Calculated properties

formula	system	functional	remark	E$_{TS}$ − E$_{IS}$, with the adsorbed reactant as initial state [eV]
C atom detachment from a C6* chain to give CCCCC* + C* on Ru(0001)	chain-C6: a chain of bare carbon atoms	rev-vdW-DF2	this method missed its lab check	1.09
SiI$_2$OC(CH$_3$)(CHC(CH$_3$)(O))(ads) → SiIOC(CH$_3$)(CHC(CH$_3$)(O))(ads) + I(ads) on NiSi$_2$(111) (Si-terminated)	-	RPBE//rev-vdW-DF2	-	0.61